Simulation summary

Compound; Space group; System; Functional; Remark; Result
Na2Sn(C2O4)2; C2/c; negative charge carriers (e⁻); r²SCAN+SOC; -; "thermopower S with 1e+18 carriers/cm³ at 600 K -764 μV K⁻¹; thermopower S with 1e+19 carriers/cm³ at 600 K -565 μV K⁻¹; thermopower S with 1e+20 carriers/cm³ at 600 K -367 μV K⁻¹; thermopower S with 1e+21 carriers/cm³ at 600 K -172 μV K⁻¹"
Ag2CdSiS4; Pmn21; -; DFT (r2SCAN); -; "mh* (Fröhlich model) 1.1 m₀; Frohlich mass (electron) 0.22 m₀"
BiAl(BO3)2; C2; -; DFT (r2SCAN); -; "mean force-constant self-term for Bi 248 N/m; mean force-constant self-term for Al 470 N/m; mean force-constant self-term for B 642 N/m; mean force-constant self-term for O 365 N/m"
K2NaAlO3; Cmme; temp. 300 K; DFT (r2SCAN); -; "upper cut-off frequency enclosing 50% of the integrated spectral thermal conductivity κ(ω) for 100 nm grains 94 1/cm; upper cut-off frequency enclosing 90% of the integrated spectral thermal conductivity κ(ω) for 100 nm grains 397 1/cm"
InSbO4; P21/c; holes; r²SCAN+SOC; -; "thermopower S with 1e+18 carriers/cm³ at 900 K 741 μV K⁻¹; thermopower S with 1e+19 carriers/cm³ at 900 K 543 μV K⁻¹; thermopower S with 1e+20 carriers/cm³ at 900 K 347 μV K⁻¹; thermopower S with 1e+21 carriers/cm³ at 900 K 171 μV K⁻¹"
antifluorite dirubidium selenide; -; mobile holes (h⁺); r²SCAN+SOC; The holes are so heavy that they may hop rather than move in bands, which the calculation assumes; "thermopower S with 1e+18 carriers/cm³ at 900 K 861 μV K⁻¹; thermopower S with 1e+19 carriers/cm³ at 900 K 663 μV K⁻¹; thermopower S with 1e+20 carriers/cm³ at 900 K 464 μV K⁻¹; thermopower S with 1e+21 carriers/cm³ at 900 K 266 μV K⁻¹"
Ca2NbWO6; P21/c; -; r²SCAN+U; without LO-TO splitting; maximum zone-center phonon frequency (no LO-TO splitting) 752 1/cm
tau-manganese aluminum; P4/mmm; temp. 600 K; DFT (r2SCAN); "metallic, and in good metals electrons carry most of the heat; by PBEsol, their part is 52 W/(m K) at 300 K; the lattice part leaves out scattering by electrons, so may be too high"; "κL 12 W/(m K); κL (isotopically pure) 12 W/(m K); lattice thermal conductivity including grain-boundary scattering (100 nm grains) 10 W/(m K); lattice thermal diffusivity (D_lat) 4.2 mm²/s; CV/V 2.89 MJ/(m³ K); heat-capacity-weighted anharmonic linewidth-to-frequency ratio in percent 1.4"
rock-salt scandium(III) nitride; Fm-3m; -; DFT (r2SCAN); -; "dimensionless Fröhlich hole–LO-phonon coupling strength 0.60; Fröhlich α for electrons 0.50"
TmCuGe; P63/mmc; -; r²SCAN+SOC; The undoped crystal's own electrons and holes change the coefficient by 10 μV/K or more up to 10²¹ per cm³ at 300 K, up to 10²¹ at 600 K and up to 10²¹ at 900 K, and the second set's often at heavier doping and lower temperature too. Those values, of which some even have their sign reversed, hang on the overlap, and on giving electrons and holes the same relaxation time. r2SCAN can close a real gap. In the DFT code and without spin-orbit coupling, HSE06 gives these bands no gap; "intrinsic charge-carrier density (ni, 300 K) 1.1e+21 cm⁻³; intrinsic charge-carrier density (ni, 600 K) 1.2e+21 cm⁻³; intrinsic charge-carrier density (ni, 900 K) 1.3e+21 cm⁻³"
Cu3Au-type ScPt3; -; -; DFT (r2SCAN); -; "ω_max 267 1/cm; DOS-weighted average phonon frequency ωav 147 1/cm; Debye temperature from the first moment of the phonon density of states 281 K; max. phononic bandgap width 35 1/cm; energy of zero-point lattice vibrations 27.3 meV atom⁻¹; constant-volume specific heat (Cv, 298 K) 0.151 J/(g K)"
LuNbO4 (lutetium orthoniobate); P2/c; temp. 300 K; DFT (r2SCAN); -; "frequency below which phonons contribute 50% of κL 67 1/cm; frequency below which phonons contribute 90% of κL 303 1/cm"